First-principles data

We ran HSE06 hybrid DFT on the (1 0 0) surface plane of cadmium zinc telluride Cd₄ZnTe₅ (Imm2, #44) (d_slab = 9.2 Å) and found that its electron affinity is 3.61 eV. We ran DFT-LDA on 4H-germanium(0001) surface (H-capped slab of thickness 13.4 Å) and found that its electron affinity is 3.44 eV. When a sheet of Bi₃SbTe₆ (Pm, #6) (1 layer thick) is calculated with PBE+D3(BJ), the electron affinity is 4.30 eV. When the (11-20) surface plane of LiInTe₂ (lithium indium telluride) (P3m1, #156) (d_slab = 4.5 Å) is calculated with PBE+D3(BJ), the electron affinity is 3.64 eV. When Zr₂N₂S(11-20) surface (P6₃/mmc, #194) (d_slab = 5.4 Å) is calculated with r2SCAN meta-GGA, the electron affinity is 4.71 eV. We ran DFT-LDA on SnPbSTe(11-20) surface (R3m, #160) (d_slab = 4.4 Å) and found that its electron affinity is 3.82 eV. When baddeleyite-type titania(0 1 0) surface (P2₁/c, #14) (d_slab = 9.7 Å) is calculated with DFT (PBEsol), the electron affinity is 2.18 eV. Measurements on TiO2 (rutile, P42/mnm) find an electron affinity of 4 eV (single crystal, derived from Au barrier height, assuming effective mass 9 m0, Au Schottky barrier). We ran DFT-LDA on a sheet of CdI2-type platinum(IV) oxide (thickness of 4 layers) and found that its electron affinity is 5.74 eV.